Simulation summary

Crystal	Symmetry	Theory	Theoretical band gap [eV]
ScTi10As12	#160	r2SCAN	0.00